| Formula | Symmetry | System | Method | Remark | Conduction-band effective mass [m_e] |
|---|---|---|---|---|---|
| MgCdZnS3 | Cm | - | PBEsol+U | - | 0.19 |
| Sc3O4Br | P4/mmm | - | r2SCAN meta-GGA | - | 0.97 |
| TaNb5N10 | Cm | - | HSE06 hybrid DFT | - | 0.45 |
| Na2ScCl5 | P4/mmm | - | WC | doubtful | 2.60 |
| BaSn2Te3 | P-3m1 | - | MS-B86bl | - | 0.19 |
| LiIrS2 | P-3m1 | - | mBEEF | doubtful | 0.48 |
| K2Zn2STe2 | C2/m | - | DFT (PBEsol) | - | 0.30 |
| SrYAgS2Se | Cmcm | - | DFT (PBEsol) | - | 0.86 |
| AlInSSe2 | Cc | - | DFT-LDA | - | 0.18 |
| CaHgF4 | P4/nmm | 2/2 superlattice | DFT (PBEsol) | - | 0.51 |
| HfSi4C5 | P3m1 | - | DFT (PBEsol) | - | 1.01 |
| Cd2Zn2S3Se | Amm2 | - | HSE06 hybrid DFT | - | 0.17 |
| SrCuYSe3 | P21/m | - | DFT (PBEsol) | - | 0.45 |
| MgBi2Te4 | R-3m | - | rVV10 | - | 0.11 |
| KLaZr2O6 | Imm2 | - | BEEF-vdW | doubtful | 1.47 |
| InGa3S4Te2 | P1 | - | HSE06 hybrid DFT | - | 0.25 |